[LAK] AlMgNi2 (space group P4/mmm, No. 123): DOS near E_F (about ±0.2 eV) = 0.558 states/eV per atom, average Fermi velocity = 4.850 10⁵ m/s
[DFT-r2SCAN] Cr7Mn (space group I4/mmm, No. 139) (remark: doubtful): crystal density = 6.592 g/cm³, mean distance to the closest neighbouring atom = 2.574 Å, unit-cell parameter a = 4.209 Å, lattice parameter c = 11.91 Å, average Mn-site bond length (8 nearest neighbors) = 2.583 Å
[MACE-MPA-0 (machine-learned potential)] ordered Zn0.5Mg0.5 (space group R-3m, No. 166): V/N = 19.1 Å³/atom
[DFT-PBEsol] BePSb3Si2Zn (space group P1, No. 1) (remark: doubtful): static k value = 15.5
[DFT-HSE06] SrAuO2 (space group R-3m): DOS near E_F (about ±0.4 eV) = 1.069 states/eV per atom
[PET-OMAD-S (machine-learned potential)] ordered ZnSe0.625Te0.375 (space group P3m1, No. 156): formation energy = -0.54 eV atom⁻¹
[HISS] MgPdSn2Sr (space group F222, No. 22): calculated band gap E_g = 0.00 eV
[DFT (LDA)] CuGa2Hf (space group P4/mmm, No. 123): formation energy = -0.43 eV atom⁻¹
[DFT-r2SCAN] Sr2MnZnO2Se2 (space group Cm): max. atomic spin moment m_s = 3.903 μ_B
[DFT-PBEsol] O4SnW (space group Pnna, No. 52), under biaxial strain of +1.5% in the (001) plane (remark: doubtful: two programs disagree under PBEsol): calculated band gap E_g = 1.22 eV [experimental value: unstrained O4SnW (α, orthorhombic, Pnna): band gap = 1.7 eV]
[DFT-r2SCAN] Cs5F2H3 (space group C2/m, No. 12), under biaxial strain of -2.4% in the (001) plane: unit-cell parameter a = 14.18 Å, unit-cell edge length b = 4.275 Å, lattice parameter c = 10.95 Å, crystal density = 4.056 g/cm³, mean distance to the closest neighbouring atom = 3.035 Å, minimum first-shell distance around Cs = 2.996 Å
[DFT-PBEsol] GeTiW (space group I4mm, No. 107): V/N = 15.2 Å³/atom